Crystal	Space group	Case	Functional	Remark	Result
an O vacancy near the interface of amorphous Al2O3 on amorphous InGa3Zn2O8	-	1.6 Å into the amorphous InGa3Zn2O8 from interface 2, at a site bonded to 1 Ga + 2 Zn	r2SCAN	one site in one model; shallow levels aren't counted; includes a wider rearrangement of the stack; a lower structure may be missing	lowest-formation-energy charge state across the whole amorphous InGa3Zn2O8 band gap 2 e
a shorted capacitor of polar (Pca21) Hf0.5Zr0.5O2 (001) between Ti-ended TiN(111) electrodes	-	8 cation planes thick, ordered alloy, rock-salt TiN strained to fit the film, abrupt single-domain model, polarization counted from cubic fluorite, with 1 O added for each outermost cation at its top interface, polarized toward the top interface	LDA on r2SCAN+rVV10 geometries	not checked against measurements; the reference film became distorted at an interface; includes any change in the interface's reconstruction	O insertion energy at the stoichiometric interface (μO from O2 at 0 K, no correction applied) -5.40 eV per O added
[Si(C7H4O3)(OH)3]⁻(aq)	-	trigonal bipyramidal, singlet, ligand bound by 1 carboxyl O and 1 phenolic O; ligand, in any protonation state: salicylate	B3LYP-D4/C-PCM with no outer waters	-	largest harmonic wavenumber 3827 cm^-1
HfCp(NMe2)3 adsorbed on bare Ta(110)	-	coverage 0.81 per nm², intact	r2SCAN+rVV10	-	net atoms-in-molecules (Bader) charge on the adsorbate -0.76 e; Δφ upon adsorption -1.88 eV
a shorted capacitor of polar (Pca21) Hf0.5Zr0.5O2 (001) between Mo(110) electrodes	-	8 cation planes thick, ordered alloy, bcc Mo strained to fit the film, abrupt single-domain model, polarization counted from cubic fluorite, with 1/6 O added for each outermost cation at its top interface, polarized away from the top interface	TASK on r2SCAN+rVV10 geometries	not checked against measurements	out-of-plane electric field in the film (negative when opposite to the polarization) 0.5 MV/cm
β-silicon nitride	-	point defect Fe(Si), charge -1, spin 5/2, about Cs symmetry, nucleus: Si with 4 N at 1.68 to 1.75 Å, 3.05 Å from the atom with the most spin, mean of 2 alike	HSE06	the isotropic part lacks core polarization	²⁹Si Fermi contact term -3.07 MHz; anisotropic ²⁹Si hyperfine constant b (A∥ = a + 2b) -0.58 MHz
SiOCN glass (H atomic fraction 11%, model stoichiometry Si40O40N18C10H14)	-	reaction Si-N + HCl → Si-Cl + H-N of one molecule with one Si-N bond, at one 1.69 Å bond picked for a low transition state, with the attacked Si bonded to 2 O and 2 N, and the leaving N to 1 H and 2 Si at angles of 117° and 135° to the bond, at the transition state	r2SCAN+rVV10	the glass is a bond-switching model; the highest of 2 saddles; the attacked bond doesn't fully break; a higher saddle may lie on the way	imaginary frequency ν‡ with the rest of the glass network frozen 113 cm^-1; Si···N separation of the attacked centre and the leaving atom 1.85 Å; separation between the Si under attack and the incoming molecule's Cl 2.71 Å; distance between the Cl of the molecule and the transferred H 3.39 Å; interatomic distance between the departing N and the migrating H 1.03 Å
gas-phase reaction Zr(NMe2)4(NH2Me) → Zr(NMe2)4 + MeNH2	-	-	a collision-limit estimate on ωB97M(2)//PBE0-D3(BJ)	not checked against measurements	upper limit of log10 k∞ (k∞ in s⁻¹) at 200 °C 12.6
palladium	No. 225	in tension along [110], other stresses relaxed	r2SCAN	not checked against measurements; a lower, probably false magnetic state was set aside; run without spin, though a magnetic state lies lower at the highest stress	engineering strain at the peak of the tensile stress–strain curve 10 %
2H-MoS2 (P63/mmc) with a substitutional Ta_Mo density of 3.7×10²⁰ cm⁻³ (2% of the Mo sublattice)	-	bulk layered crystal, periodic array of neutral dopants, at the undoped r2SCAN+rVV10 lattice, no spin-orbit coupling	LAK on r2SCAN+rVV10 geometries	not checked against measurements	doping-induced valence band edge shift (aligned at the host cores) 0.045 eV; VBM spectral weight 97 %; VBM weight on Ta 1.5 %; shift of the conduction band minimum on doping, referenced to the host atomic cores 0.018 eV; spectral weight retained by the conduction band edge 98 %; tantalum character of the conduction band edge 0.2 %
gas-phase dissociative ionization e⁻ + Zr(OMe)4(OH2) → Zr(OMe)3(OH2) + OCH3⁺ (rearranged) + 2 e⁻	-	-	PBE0-D3(BJ)//ωB97X-D3(BJ)	not checked against measurements	reaction threshold energy from thermochemistry at 0 K 12.01 eV
a free-standing (100) film of 8 cation layers cut from rock salt (Fm-3m) MgO	-	2×2 cell, with 2 HF taken up on each face per 35 Å² cell	one-shot HSE06 on r2SCAN+rVV10 orbitals and geometries	not checked against measurements	surface formation energy (mean of both faces, relative to the crystal and free HF at 0 K) -0.1 J m⁻²; energy relative to the bulk rock salt (Fm-3m) phase and free HF at 0 K -17.1 meV per cation; adsorption energy per HF relative to the bare film (negative if favorable) -1.209 eV
SiO2(101) (α-cristobalite, 4.9 single silanols/nm²)	-	reaction O-SiH2(NEt2)* + H → O-SiH2(NEtCHMe)* + H2 (hydrogen abstraction by a radical; following O-H* + SiH2(NEt2)2 → O-SiH2(NEt2)* + HNEt2; the grafted Si is bonded to one O of the surface), 1.63 nm² cell	rev-vdW-DF2//r2SCAN+rVV10	not checked against measurements	Ea (from the adsorbed state) -0.03 eV; saddle-point energy relative to the reactant asymptote -0.11 eV; activation barrier for the reverse reaction, starting from the adsorbed products 0.53 eV; overall barrier for reaction and desorption, taken as the largest uphill energy difference from any earlier to any later state 0.05 eV
amorphous In-Ga-Zn oxide (In:Ga:Zn = 5:1:6)	-	In atom (neighbours O at 2.06, 2.10, 2.20 and 2.28 Å; H at 1.80 Å; nearest metal Zn at 2.97 Å; 1.8 Å from the defect) at an O vacancy holding one H (charge +1; as H on metal; the missing O was bonded to 2 In and 2 Zn; nearest metals Zn at 2.0 Å, In at 2.3 Å, Zn at 2.4 Å, In at 2.5 Å and Zn at 2.9 Å)	HSE06 on r2SCAN geometries	such values missed their lab check, which had only other elements; a learned potential made the glass	QCC C_Q for In-115 -235 MHz; ηQ 0.41
indium gallium zinc oxide	No. 160	point defect F(O), ordered model, (1 Ga + 3 Zn)-coordinated O site, charge +1, no free-carrier scattering, 1e20 defects/cm³, averaged over directions	HSE06 (partly with r2SCAN force constants) + T-matrix and Boltzmann transport	the same calculation in r2SCAN missed its lab check on dopants that give free carriers; the real, disordered material conducts heat much less well	κ_lat at room temperature with the defects modeled as pure mass disorder 25.4 W/mK
h-BN	P63/mmc	interstitial Ti	r2SCAN+rVV10 with HSE06 band edges	a lower state may be missing; such peaks were too low in GaN	photoluminescence peak energy for radiative recombination of a valence-band hole with the defect in charge state 0 3.40 eV
ruthenium aluminide	No. 221	[001]-oriented step edge on the (110) face, unreconstructed, one layer high, from the vicinal (430) surface with terraces 14.7 Å wide, second lowest-energy edge termination in PBEsol at midway chemical potentials, whose least coordinated atom is Ru with 8 neighbours, with 0.5 fewer Al atoms per period than the crystal and its terraces would have	r2SCAN+rVV10 on rescaled PBEsol geometries	run without spin, though a magnetic state lies lower; such dipoles came out smaller than the few measured ones	step-edge dipole p_step per unit cell along the step (positive if the work function drops) 0.187 D
clean Cu(111)	-	surface Cu atom (bonded to 9 Cu, and to O of the adsorbate; level with the adsorbate-free surface's top heavy atom) beside reacted POCl3 (split into Cl2OP (on Cu) and Cl (on Cu)), coverage 1.14 per nm²	PBEsol ΔSCF on r2SCAN+rVV10 geometries	its lab check passed, but had no case like this; other products may be lower	Cu 2p3/2 core-level binding energy relative to EF (calibrated against one experimental peak) 932.52 eV; Cu 2p3/2 BE shift from the substrate signal -0.29 eV
the gas-phase dissociation RuCl(OH)⁺ → Ru(OH) + Cl⁺	-	-	ωB97M-V//ωB97X-D3(BJ)	not checked against measurements	E_diss at 0 K 7.92 eV
Ru2Si	No. 62	unsupported 0.44-nm-thick nanosheet with (100) faces, made, 10 atomic layers, both faces Ru-terminated and cut 0.18 Å above the next Si layer	PBEsol on rescaled r2SCAN geometries	functionals differ widely on its moments	max. site magnetic moment 0.00 μB
amorphous TiO2 with 4.1 OH per nm²	-	tetraisopropoxohafnium adsorbed, 1.46 nm² cell	rev-vdW-DF2//r2SCAN+rVV10	not checked against measurements; one patch of a glass that a learned potential made	molecular adsorption energy (negative if bound) -2.46 eV
elementary step cyclo[CH2CH2CH2CH2CH2CH2]* → cyclo[CH2CH2CH2CH2CH2CH]* + H* on the Ru(10-15) surface	-	-	harmonic transition-state theory on rev-vdW-DF2	this method missed its lab check on barriers	base-10 logarithm of the forward reaction rate constant in s⁻¹ at 200 °C 10.3; base-10 logarithm of the forward reaction rate constant in s⁻¹ at 300 °C 10.7; base-10 logarithm of the forward reaction rate constant in s⁻¹ at 400 °C 11.0; log10 of the reverse rate coefficient in s⁻¹ per surface site at 300 °C, for unit coverages of the reacting species 6.6; log₁₀ of the surface reaction probability per collision from the gas phase at 300 °C 0.0
methylated silica glass (SiCOH) with three Si atoms per methyl group (simulation cell Si30C10O55H30)	-	reaction Si-CH3 + NH3 → Si-NH2 + CH4 of one molecule with one Si-CH3 bond, at one 1.83 Å bond picked for a low product, with the attacked Si bonded to 3 O and 1 C, and the leaving C to 3 H and 1 Si at angles of 109°, 112° and 113° to the bond, in the product	r2SCAN+rVV10	the glass is a bond-switching model	net atomic charge on the attacked Si (Bader) 3.23 e; Bader charge of the nitrogen from the molecule -1.64 e
silicon	-	(N(Si)–Au(Si)) defect complex, charge 0, spin 1, about C3v symmetry, nucleus: Si with 4 Si at 2.34 to 2.36 Å, 3.82 Å from the atom with the most spin, mean of 3 alike	r2SCAN on HSE06 geometries	the ground state is unsure	local spin population from Voronoi analysis 0.005 electrons
4H-silicon carbide	No. 186	point defect B(i), 4H polytype, charge 0, spin 1/2, about Cs symmetry, nucleus: Si with 3 C at 1.86 to 1.87 Å and 1 B at 1.87 Å, 2.88 Å from the atom with the most spin	PBEsol on HSE06 geometries	this charge is never the stable one; the isotropic part lacks core polarization	²⁹Si Fermi contact term -124 MHz; anisotropic ²⁹Si hyperfine constant b (A∥ = a + 2b) -12.0 MHz
hafnon (hafnium silicate)	-	(H(i)–Ti(Hf)) defect complex, charge +1, C1 symmetry, local vibrational mode: the 3rd highest of 4, a bend or wag of H across its bond to O, in a phonon gap	PBEsol at r2SCAN's lattice	its lab check passed, but had no case like this	ω_harm 789 cm^-1
ferroelectric lithium tantalate	No. 161	point defect Si(Ta), with the pure elements as reservoirs	rev-vdW-DF2 with HSE06 band edges	not checked against measurements	formation energy (EF = Eg/2) 2.82 eV; q minimizing the formation energy E_f(q) at EF = Eg/2 above the VBM -1 e
amorphous HfO2 with 6.7 OH per nm²	-	reaction Hf(NMe2)4 → HfC8H24N4(H)* (in which the surface's O-H bond parts, with what it took from the surface in brackets; Hf(NMe2)4 = tetrakis(dimethylamido)hafnium) at a full inhibitor layer of butylamine (bound by BuNH2 + OH* → C4H10N* + H2O; 4.2 per nm²), less one molecule per cell,, 1.19 nm² cell	ωB97M-V//r2SCAN+rVV10	not checked against measurements; one patch of a glass that a learned potential made; the top may be a constrained point on the way into the layer	ΔE‡ relative to the separated reactants -0.47 eV; increase in TS energy caused by the inhibitor, relative to the uninhibited surface, each at its best site 2.17 eV
interstitial hydrogen in amorphous indium gallium zinc oxide (In:Ga:Zn = 1:3:6)	-	charge -1, with H bonded to In at 1.86 Å, In at 2.12 Å, and 2.62 Å from the nearest O	r2SCAN	a learned potential made the glass; this method's wavenumbers just missed their lab check	highest hydrogen mode frequency, harmonic 1390 cm^-1; net charge on H by Bader partitioning -0.45 e
gas-phase reaction In(tfac) → In + tfac	-	tfac: trifluoroacetylacetonato	a collision-limit estimate on ωB97M(2)//PBE0-D3(BJ)	not checked against measurements; spin-orbit coupling is treated only roughly	upper limit of log10 k∞ (k∞ in s⁻¹) at 200 °C -26.5; upper limit of log10 k∞ (k∞ in s⁻¹) at 300 °C -18.9; upper limit of log10 k∞ (k∞ in s⁻¹) at 400 °C -13.6
W(110) with 8.0 F per nm² on its terrace	-	etch step *WO2F + *F → WO2F2(g) (the W is an adatom, and takes F from the terrace), 1.13 nm² cell	rev-vdW-DF2//r2SCAN+rVV10	not checked against measurements; the saddle may be that of another motion	activation energy from the initial state 0.23 eV; reverse activation barrier relative to the adsorbed products 0.09 eV; effective barrier including desorption, defined as the largest rise from any state to a later state 3.27 eV
D88 Zr5Si3	-	-	RPBE//rev-vdW-DF2	-	formation enthalpy at 298 K including harmonic vibrational contributions -0.815 eV per atom